{"compound": "Si2CGe", "space_group": "P3m1", "system": "-2.25% uniaxial strain along [0001], other dimensions held", "method": "DFT-PBE", "mean nearest-neighbour distance [Å]": 2.049, "shortest Si–neighbor distance in the first coordination shell [Å]": 1.879, "distance from Si to its farthest first-shell neighbor [Å]": 2.328}
{"compound": "Tl4SnS4", "space_group": "P-43m", "method": "DFT-PBE", "CBM effective mass [mₑ]": 0.41}
{"compound": "Cd2HgS3", "space_group": "I-4m2", "system": "-1% biaxial strain in the (001) plane", "method": "Stillinger-Weber (force field)", "remark": "without LO-TO splitting", "ω_max(Γ) [cm-1]": 378}
{"compound": "TaIrSi2", "space_group": "Pmn21", "method": "PET-MAD-S 1.6 (machine-learned potential)", "modulus of rigidity (Hill average) [GPa]": 41.90, "VRH Young's modulus [GPa]": 118.0}
{"compound": "YSc2InN4", "space_group": "I4/mmm", "method": "MACE-MPA-0 (machine-learned potential)", "ΔEf [eV atom⁻¹]": -1.28}
{"compound": "CdZnTe2", "space_group": "Pmn21", "method": "DFT-PBE", "lowest optical phonon frequency at Γ (imaginary shown as negative) [cm-1]": 30.36}
{"compound": "LiSrGaP2", "space_group": "I-4m2", "system": "+2% uniaxial strain along [110]", "method": "DFT-PBEsol", "energy difference ΔE with respect to the unstrained lattice [meV/atom]": 1.832, "uniaxial stress (tension positive) [GPa]": 1.557}
{"compound": "ordered W0.5Mo0.5SSe", "space_group": "Pm", "method": "GFN1-xTB (tight binding)", "hole conductivity effective mass (directional harmonic mean) [mₑ]": 0.887, "modulus of rigidity (Hill average) [GPa]": 32.61, "VRH Young's modulus [GPa]": 81.56, "Poisson's ratio (Hill)": 0.251}